{"formula": "amorphous InGaZnO4 of low density (5.53 g/cm³)", "case": "O atom (neighbours In at 2.03 Å (which has 6 O), In at 2.04 Å (5 O), In at 2.07 Å (5 O); 2.66 Å from the defect) at interstitial H (charge -1; as H on metal; nearest metals In at 1.8 Å, In at 2.1 Å, Zn at 2.9 Å, In at 3.4 Å and In at 3.5 Å)", "xc": "r²SCAN ΔSCF", "remark": "not checked against measurements; a learned potential made the glass; usually not the lowest form at this charge; without the cell's charged background, about 0.2 eV higher per unit of positive charge", "O 1s XPS binding energy shift vs. the mean over O atoms in the defect-free film [eV]": -0.94}